| compound | symmetry | case | functional | remark | result |
|---|---|---|---|---|---|
| adsorbate-free Mo(110) | - | O atom (bonded to C and Hf) of intact adsorbed Hf(OiPr)4, surface coverage 0.65 nm⁻² | r²SCAN ΔSCF on r²SCAN+rVV10 geometries | not checked against measurements; a charge-transfer final state, so the main line may lie higher | core-level O 1s binding-energy shift (relative to O bonded to C and Hf in gaseous Hf(OiPr)4, after adding the adsorbate-free surface's work function) -0.39 eV; final-state (screening) part of the O 1s shift (relative to O bonded to C and Hf in gaseous Hf(OiPr)4, after adding the adsorbate-free surface's work function) -1.83 eV |
| baddeleyite-type hafnium(IV) oxide | - | V(O)-Ca(Hf) associate, O site surrounded by 3 Hf atoms averaging 2.08 Å away, m_tot(q = 0) = 0 μB, m_tot(q = -1) = 1 μB, q = -1 not in its ground-state configuration | r2SCAN | this method missed its lab check | acceptor ionization energy (0/−) 3.54 eV; acceptor level (0/−) below E_c 1.04 eV |
| an extra Zr atom in amorphous MoN | - | relaxed from the largest voids, mean over sites | r2SCAN | a learned potential made the glass | net atomic charge of Zr from Bader analysis, saddle point of the easiest hop 2.13 e; Bader atomic volume of Zr at the saddle point of the lowest-barrier jump 11.6 Å³; Zr magnetic moment at the saddle point of the easiest hop 0 μ_B; d_min(Zr–X), X = any atom, at the lowest-energy-barrier saddle point 2.09 Å |
| single Al adatom at an Sb-substituted A-type step of Al(111), with every second edge atom replaced by Sb | - | - | RPBE | the same calculation in r2SCAN+rVV10 missed its lab check on metal adatoms; the adatom is metastable, as it's lower once it enters or rearranges the surface; the added element's arrangement is assumed | E_ads(step foot) relative to the gas-phase atom (negative = exothermic) -2.830 eV |
| a-In-Ga-O (cation ratio In:Ga = 1:5) | - | O atom (bonded to 3 Ga at 1.83 to 2.02 Å), sample 8, generated by quenching, no defect introduced | r²SCAN with semicore states | such values missed their lab check; a learned potential made the glass | C_Q(¹⁷O) 5.30 MHz |
| β-trisilicon tetranitride | - | point defect Os(Si), spin-1/2 center with charge +1, near-Cs symmetry | PBEsol on HSE06 geometries | - | integrated spin density summed over all N sites 0.44 electrons; integrated spin density summed over all Os sites 0.51 electrons; integrated spin density summed over all Si sites 0.05 electrons |
| (2×1)-reconstructed silicon (100) surface with one chlorine atom bonded to each dimer atom | - | one impact of a neutral 75 eV Ar atom, normal incidence, aimed at a point 0.1 Å from the middle of the widest gap between the top atoms, trajectory passing 1.90 Å from a Si atom 1.2 Å below the top and 0.15 Å from a Si atom 2.5 Å below the top, slab at 0 K, depth measured down from the host's highest atom, negative above it | r²SCAN molecular dynamics | one trajectory, not a mean | slab kinetic energy at 21.3 fs 0.14 eV; slab kinetic energy at 24.7 fs 0.17 eV; slab kinetic energy at 33.9 fs 21.74 eV; slab kinetic energy at 44.3 fs 63.69 eV; slab kinetic energy at 187.4 fs 5.20 eV; slab kinetic energy at 355.4 fs 3.33 eV |
| α-cristobalite SiO2(101) with a single-silanol density of 4.9 nm⁻² | - | band of the antisymmetric deformation of CH3 bonded to C (4 modes per cell) at the reacting site after the step O-H* + Hf(MeCp)2Me(OMe) → O-Hf(MeCp)2Me* + MeOH, computational cell 1.6 nm² in area | r²SCAN+rVV10 | such values missed their lab check in r2SCAN+rVV10; the product may have lower forms | harmonic vibrational frequency (intensity-weighted average) 1489 1/cm; harmonic frequency with H replaced by D 1062 1/cm |
| reaction Ni(dmap)2* → Ni(CH3N(CH3)CHCH(CH3)O)(dmap)* + H* on Ni/Si-terminated NiSi(111) precovered with 2.6 Si per nm² | - | 1.54 nm² cell, dmap: 1-dimethylamino-2-propoxide | optB88-vdW//rev-vdW-DF2 | the same calculation in rev-vdW-DF2 missed its lab check on clean surfaces' barriers; the clean surface was searched harder than the layer; it binds differently on the clean surface | transition-state energy relative to that on the clean surface, both referenced to the gas phase 2.84 eV |
| diamond (space group Fd-3m) doped with 1.56 at.% substitutional indium on carbon sites (2.8×10²¹ atoms/cm³) | - | regularly spaced neutral dopants, constrained to the pristine r2SCAN cell, no SO coupling | r2SCAN | not checked against measurements; the valence band edge is ill-defined | doping-induced energy shift of the lowest VBM sublevel, majority spin -0.789 eV; share of the majority-spin VBM spectral weight carried by the lowest split level 54 %; change in energy with doping of the next-to-lowest level split from the top of the valence band, for majority spin 0.991 eV; spectral weight of the next-to-lowest majority-spin level formed by the splitting of the top of the valence band 41 % |
| wurtzite AlN | P63mc | S on N's site next to a vacancy of Al, net spin 1 μB at charge -1 and 0 μB at charge -2 | HISS | such values missed their lab check | emission linewidth at 0 K for electron capture by the -1 charge state 0.60 eV; PL FWHM (0 K, hole capture, initial charge -2) 0.59 eV |
| 2H-WSe2 (P63/mmc) with a substitutional S_Se density of 3.2×10²⁰ cm⁻³ (1% of the Se sublattice) | - | layered crystal in bulk form, neutral dopant superlattice, r2SCAN+rVV10 cell parameters of the undoped host, SOC excluded | r²SCAN on r²SCAN+rVV10 geometries | not checked against measurements | host-band free-carrier density normalised to the dopant density 0.00 |
| an extra Co atom in amorphous Si4O5N2 | - | charge 0, mean over cells | r2SCAN | not checked against measurements; a learned potential made the glass; charge or spin leaves the guest in some cells; an electronic state is unsure; a lower path may be missing | diffusion barrier for 10 Å of travel starting at the global-minimum site 2.19 eV |
| transition state of the gas-phase protolysis Cu(acac)2 + (CH3)2NNH2 → Cu(CH3N(CH3)NH)(acac) + Hacac | - | doublet path; Hacac: acetylacetone (enol), acac: acetylacetonate | ωB97X-D3(BJ) | - | H···O separation in the nascent bond 1.13 Å; MBO(H···O) for the bond being formed 0.68 |
| 2H-MoTe2 (P63/mmc) with a substitutional O_Te density of 2.6×10²⁰ cm⁻³ (1% of the Te sublattice) | - | layered crystal in bulk form, neutral dopant superlattice, r2SCAN+rVV10 cell parameters of the undoped host, SOC excluded | r²SCAN on r²SCAN+rVV10 geometries | not checked against measurements | ΔE_V on doping (host-core aligned) 0.034 eV; unfolded weight at the valence band edge E_v 95 %; O character of the VBM 1.0 %; CBM shift upon doping, with host-core alignment 0.021 eV; conduction-band-edge spectral weight after doping 96 %; oxygen character of the conduction band edge 0.2 % |
| the reaction Si2H6* → 2 SiH3* on Si-terminated C54-TiSi2(111) precovered with 3.9 (Cp) per nm² | - | 1.82 nm² cell | harmonic transition-state theory on optB88-vdW//rev-vdW-DF2 | the same calculation in rev-vdW-DF2 missed its lab check on clean surfaces' barriers; the layer has a lower arrangement that the search missed | log10 of the forward rate constant in s⁻¹ at 200 °C -4.8; log10 of the forward rate constant in s⁻¹ at 300 °C -2.2; log10 of the forward rate constant in s⁻¹ at 400 °C -0.4; log10 γ (reaction probability per gas-phase collision with the surface, no blocking by the layer, 300 °C) -13.9 |